Computed values

Compound & Symmetry & Method & Atomic volume [A^3/atom] \\
\hline
N6 Ti5 & Cmcm & r2SCAN meta-GGA & 9.7 \\
Ba16 Cu7 La1 Np1 O48 Te7 & Cmmm & r2SCAN meta-GGA & 14.2 \\